Computed values

## MgRu2Ga2 (P4/mbm, no. 127)
r2SCAN results
N_4d(E_F) of Ru in states/(eV·Ru atom): 0.68
N_4s(E_F) of Ga in states/(eV·Ga atom): 0.011
N_4p(E_F) of Ga in states/(eV·Ga atom): 0.14

## Ag2MnTi2S6 (P-31m, no. 162)
r2SCAN results
average QTAIM atomic volume of Ag: 18.3 Å³
average QTAIM atomic volume of Mn: 10.6 Å³
average QTAIM atomic volume of Ti: 8.9 Å³
average QTAIM atomic volume of S: 24.2 Å³